DFT results

We ran SCAN on lutetium orthotantalate (LuTaO4) (P-4m2) (under 10 GPa pressure) and found that its computed minimum direct band gap is 3.065 eV. When HfGeSi4N8 (Pm) (+2.4% biaxial strain in the (001) plane, other dimensions held) is calculated with optB86b-vdW, the computed minimum direct band gap is 2.897 eV. We ran r²SCAN on Li2Ta4O11 (R-3c) and found that its computed minimum direct band gap is 4.077 eV. When ordered Sn0.0625Ge0.1875Si0.75 (Cm) (+1.6% biaxial strain parallel to (100)) is calculated with HSE06@PBE (remark: doubtful: the step to a band edge, which was taken from another method's bands, may not hold here), the computed minimum direct band gap is 0.965 eV.